Calculated properties

PET-OMAD-S (machine-learned potential) run on Ga5Al3Sb8 (Amm2) finished: B0 = 48 GPa
r2SCAN meta-GGA run on tetragonal MgB₂O₄ (I4/m) finished: B0 = 67 GPa